NbMo4Si [Amm2] | r2SCAN | near-Fermi-level density of states (DOS, window half-width ≈ 0.2 eV) 0.787 states/eV per atom
TaTiW [Amm2, #38], at the lattice parameters of TaWMo | HSE06 | near-Fermi-level density of states (DOS, window half-width ≈ 0.2 eV) 0.803 states/eV per atom
Ag2La4O [I4/mmm, #139] | HSE12s | near-Fermi-level density of states (DOS, window half-width ≈ 0.2 eV) 0.715 states/eV per atom
ReB2 [R-3m] | r2SCAN+SOC | near-Fermi-level density of states (DOS, window half-width ≈ 0.2 eV) 0.270 states/eV per atom